DFT results

## ScNiAsH (P4/nmm)
DFT (r2SCAN) results
formation energy: -0.80 eV per atom

## rhombohedral BaHf2SnO6 (No. 160)
DFT (r2SCAN) results
formation energy: -3.16 eV per atom

## K4GeSe4 (P-43n)
r²SCAN+rVV10 results
formation energy: -1.19 eV per atom

## cubic Rh2HfAl (No. 225)
DFT (r2SCAN) results
formation energy: -1.09 eV per atom